Q: What does DFT (PBE) give for CaSnS2 (space group R-3m)?
A: The me* is 0.27 m_0.

Q: What does DFT (PBE) give for Ag2O5Si2 (space group P2)?
A: The me* is 0.56 m_0.

Q: What does r2SCAN meta-GGA give for lead zirconate (space group Amm2) (+1.6% biaxial strain in the (001) plane)?
A: The me* is 0.35 m_0.

Task: estimate the DFT (PBE) result for Cd2MgO6Zn3 (space group P3m1) (+2% biaxial strain in the (0001) plane).
Answer: me* 0.13 m_0

Q: What does r2SCAN meta-GGA give for InAlO3 (space group R-3c)?
A: The me* is 0.31 m_0.

Task: estimate the r²SCAN+D3(BJ) result for Al8Te4Se3S (space group P3m1).
Answer: me* 0.58 m_0

Q: What does DFT (PBE) give for Al3GaN6Sc2 (space group Cm) (-2% biaxial strain in the (100) plane)?
A: The me* is 0.34 m_0.

Q: What does DFT (PBE) give for AlGaN6Sc4 (space group C2) (on the lattice of Sc4AlInN6) (remark: doubtful)?
A: The me* is 0.38 m_0.